Calculated properties

Zn₆Pd₃O₆(BO₃)₂ (110) surface (Cmmm)
functional: r²SCAN
surface energy: 0.7 J/m2

LiPdAg₆ (Fm3̄m), spin-orbit: if heavy
functional: phonons alone in r²SCAN, at 300 K
phonon-limited resistivity at 300 K: 3.75 μΩ cm
mean free path of electrons at 300 K in r2SCAN, with any correction for spin-orbit coupling: 41.8 nm

Li₂Zr₃N₄ (R3̄m)
functional: phonons alone in r²SCAN, at 300 K
mean free path of electrons at 300 K in r2SCAN: 2.0 nm

LaBiFe₂O₆ (101̄4) surface (R3)
functional: r²SCAN+U
remark: may be polar
surface energy: 1.2 J/m2

BaSrPdO3 (Fddd), (001) surface
functional: r²SCAN+rVV10
surface energy: 0.8 J/m2

BaIrP (201) surface (P2₁3)
functional: r²SCAN+rVV10
work function: 3.1 eV

La₃Ru₄Ir₄B₆ (Fmmm)
functional: r²SCAN, with independent particles
film's extinction coefficient k at 365 nm: 2.53
film's refractive index n at 365 nm: 2.94

KNa2PO4 (P-421c)
functional: r²SCAN
bulk modulus: 39 GPa

SiP (P6₃/mmc)
functional: TASK
calculated excess of the least direct gap over the band gap in TASK: 1.43 eV

Ti₄SiC₃ MAX phase
functional: isotropic Eliashberg theory in r²SCAN
superconducting temperature by isotropic Eliashberg theory in r2SCAN: 1.9 K

Ba₃Sc₂O₆ (I4/mmm)
functional: r²SCAN
highest zone-centre line's slope with pressure: 3.24 cm⁻¹ per GPa
highest zone-centre line's Grüneisen parameter: 0.52
slope with pressure of the highest Raman-active line: 3.24 cm⁻¹ per GPa
least Grüneisen parameter of a zone-centre line above 50 cm⁻¹: 0.35
bulk modulus under hydrostatic pressure: 102 GPa
highest vibration at Γ, without the longitudinal shift: 637 cm⁻¹

Mo₃FeNi₂N (Fd3̄m)
functional: r²SCAN
bulk modulus: 257 GPa

Na5C8S2 (Imm2)
functional: r²SCAN
formation energy: -0.5 eV/atom

Ga2Se5 (I4/m)
functional: vdW-DF-cx
volume: 24 Å³/atom

SrCaTa3NbSi8O28 (P1)
functional: DD-RSH-CAM with spin-orbit coupling
calculated band gap: 7.4 eV

BiAsO₃ (Cc)
functional: r²SCAN+D4
density: 7.05 g/cm³

Fe₂Sn₃Sb (Fmm2)
functional: r²SCAN
magnetic moment: 0.8 μB/atom

Be2SnSiP4 (P-4m2)
functional: HSE06 with spin-orbit coupling where it matters, at 300 K
density-of-states mass of the electrons in HSE06: 0.33 mₑ

CuAuGaAlTe₄ (I4̄), temperature: 600, bands: hse06, doping: 19
functional: Boltzmann transport at a constant relaxation time (r²SCAN's bands fitted to HSE06's, with spin-orbit coupling)
Seebeck coefficient with 10¹⁹ holes per cm³ at 600 K from the bands alone: 319 μV/K
conductivity mass with 10¹⁹ holes per cm³ at 600 K: 0.46 mₑ
complexity factor with 10¹⁹ holes per cm³ at 600 K: 1.4
peak power factor with holes at 600 K for 10 fs: 17.2 μW/(cm K²)
peak power factor with holes at 600 K for 10 fs along the best axis: 18.3 μW/(cm K²)
ratio of the best axis's peak power factor with holes at 600 K to the worst axis's at that doping: 1.2

SrAu₂Ge₂ (I4/mmm)
functional: r²SCAN
density: 9.71 g/cm³
cohesive energy: 3.79 eV/atom
states at Fermi level: 0.299 per eV per atom
measured: density = 9.89 g/cm³ (ThCr2Si2 type, X-ray density, X-ray diffraction)

KMgAs (P4/nmm)
functional: HSE
calculated band gap: 2.0 eV

NiBeAl3 (Cmcm)
functional: r²SCAN
shear modulus: 96 GPa
Young's modulus: 228 GPa

Cu₈Co₇AlO₁₆ (R3̄m)
functional: r²SCAN+U
magnetic moment: 0.0 μB/atom

LiVO₃ (R3c), gap: HSE06, wavelength: 248, period: 100, width: 30, height: 150
functional: r²SCAN with the gap of HSE06, with independent particles
film's refractive index n at 248 nm: 3.33
film's extinction coefficient k at 248 nm: 1.76